First-principles data

Compound	Space group	Functional	CBM effective mass [mₑ]
Ba2ZrSnO6	P4/mmm	DFT-PBE	0.30